DFT results

MFM capacitor of o-phase (Pca21) Hf0.5Zr0.5O2 (001) with its HfN(001) top and bottom electrodes shorted, 8 cation planes thick, ordered alloy, rock-salt HfN strained to fit the film, abrupt single-domain model, polarization counted from cubic fluorite, at the interface that the polarization points toward / r2SCAN+rVV10 (remark: not checked against measurements; the film became distorted at an interface) / interfacial O–Hf contact density (O in the film, Hf in the electrode): 7.6 per nm² / shortest contact distance between film O and electrode Hf atoms: 2.08 angstrom / average O(film)–Hf(electrode) bond length: 2.10 angstrom / interfacial Zr–N contact density (Zr in the film, N in the electrode): 3.8 per nm² / shortest contact distance between film Zr and electrode N atoms: 2.39 angstrom / average Zr(film)–N(electrode) bond length: 2.53 angstrom